{"formula": "H diffusion along the Σ9 (114)[1-10] symmetric tilt grain boundary in bcc W", "xc": "PBEsol", "remark": "the same calculation in r2SCAN missed its lab check", "substitutional hydrogen energy relative to the most stable hydrogen state there [eV]": 1.94, "relative stability of the H interstitial (energy above the lowest-energy H state there) [eV]": 0.00}
{"formula": "Ti(C₆H₆)₂/SiCl₄/H₂ thermal ALD of TiSi₂ on Si-terminated C49-TiSi₂(021) (a < c < b setting)", "case": "doses: 10 Pa for 2 s then 100 Pa for 10 s then 100 Pa for 10 s, with 5 s purges", "xc": "a mean-field microkinetic model on RPBE//rev-vdW-DF2 (worse than guessing on published processes)", "remark": "this model missed its lab check; growth from the precursor alone may be false; the model has no sink for the precursor's carbon, so any that stays limits growth; no growth of TiSi2; that may be false, as this functional puts deposition too far uphill", "net areal density of Si atoms added per cycle at 100 °C [atoms/nm²]": 0.00, "net areal density of Ti atoms added per cycle at 100 °C [atoms/nm²]": 0.00, "net areal density of Si atoms added per cycle at 200 °C [atoms/nm²]": 0.00, "net areal density of Ti atoms added per cycle at 200 °C [atoms/nm²]": 0.00, "net areal density of Si atoms added per cycle at 300 °C [atoms/nm²]": 0.00, "net areal density of Ti atoms added per cycle at 300 °C [atoms/nm²]": 0.00}